We ran LDA on LuScTa2O8 (I-4m2) and found that its orientationally averaged effective hole mass (harmonic average) is 1.441 m0. We ran HSE06 on hexagonal NbMoSi (P6̄2m, no. 189) and found that its formation energy from the elements is -0.65 eV atom⁻¹. When hexagonal Au₂Pd₃In (P6̄m2, no. 187) is calculated with SOGGA, the cell volume per atom is 16.3 Å^3/atom. We ran mBEEF on rhombohedral magnesium cyanamide (R3̄m, no. 166) ((112̄0) plane strained biaxially by -1%) and found that its energy difference ΔE with respect to the unstrained lattice is 2.451 meV atom⁻¹ and its average in-plane stress (tensile positive) is -3.145 GPa. We ran PBEsol on BaSrLa2Zn4Si4 (C2/m) and found that its near-Fermi-level density of states (DOS, window half-width ≈ 0.4 eV) is 0.461 states/eV per atom, its shear modulus (VRH average) is 45.93 GPa, its Young's modulus (Voigt–Reuss–Hill average) is 111.7 GPa, its highest Gamma-point phonon wavenumber of the calculated cell is 317.1 1/cm, its BaLaZn₂Si₂–SrLaZn₂Si₂ mixing energy (P3̄m1 endmembers as reference) is 4.339 meV atom⁻¹ and its polycrystalline Poisson's ratio ν (Hill average) is 0.216. When YGaF6 (R-3) is calculated with HSE06+BSE, the ground-state direct-exciton binding energy is 2.138 eV, the photon energy of the first optically allowed exciton resonance is 7.462 eV and the refractive index at 589 nm including excitonic effects is 1.524. We ran LDA on PbHg2ZnTe4 (P3m1) and found that its formation energy from the elements is -0.15 eV atom⁻¹. When tetragonal In₂BP₃ (I4̄m2, no. 119) is calculated with PBEsol, the density is 4.601 g/cm³, the average nearest-neighbor distance is 2.302 angstrom, the a-axis length is 3.746 angstrom, the unit-cell parameter c is 17.15 angstrom and the mean bond length between the In site and its 4 nearest neighbours is 2.487 angstrom. We ran PET-MAD-S 1.6 (machine-learned potential) on tetragonal BiAlPAs (P4̄m2, no. 115) (in the TlAlPAs lattice) and found that its minimum optical phonon frequency ω_min at the Γ point (imaginary modes negative) is -85.21 1/cm. When hexagonal VFeSb (P6₃/mmc, no. 194) ([11̄00] axis strained uniaxially by +1.5%) is calculated with r2SCAN, the calculated E_gap is 0.00 eV. We ran rMS-RPBEl on Mg6Cu2Pd (P-3m1) and found that its near-Fermi-level density of states (DOS, window half-width ≈ 0.2 eV) is 0.311 states/eV per atom. When Ca2AsP3N8 (P1) is calculated with r²SCAN+D4 (remark: doubtful: it includes the strain energy of another functional's geometry), the CaP₂N₄–CaAs₂N₄ mixing energy (Cc endmembers as reference) is 9.588 meV atom⁻¹. When monoclinic ZnN₆ (P2₁/c, no. 14) ((001) plane strained biaxially by -1%) is calculated with HSE06+D3(BJ), the calculated lowest direct band-gap energy E_dir is 5.334 eV. When trigonal GaAl₅N₆ (P3m1, no. 156) is calculated with r2SCAN, the minimum optical phonon frequency ω_min at the Γ point (imaginary modes negative) is 101.9 1/cm, the mean phonon thermal conductivity κph at a temperature of 300 K is 141.4 W/mK, the in-plane (⊥ c) lattice thermal conductivity at 300 K is 180.3 W/mK and the isotopically pure lattice thermal conductivity κ_pure at 300 K, averaged over x, y and z is 146.0 W/mK. When tetragonal scheelite bismuth vanadate is calculated with optB88-vdW, the calculated lowest direct band-gap energy E_dir is 2.274 eV. We ran PBEsol on tetragonal K₂PdH₂ (I4/mmm, no. 139) and found that its bulk elastic modulus is 20 GPa.